[PBEsol ΔSCF on r2SCAN+rVV10 geometries] structurally distorted (100)-oriented cubic TaN with a bare surface, surface Ta atom (bonded to 5 N, and to C of the adsorbate; 0.6 Å below the adsorbate-free surface's top heavy atom; one of 2 alike) beside intact adsorbed benzene, adsorption density 0.65 nm⁻² (remark: its lab check passed, but had no case like this; the thin slab distorts; the surface is metastable, as it has a lower form; the slab is probably too thin, so it may be 0.4 eV off): Ta 4f7/2 CLS relative to the substrate component = -0.27 eV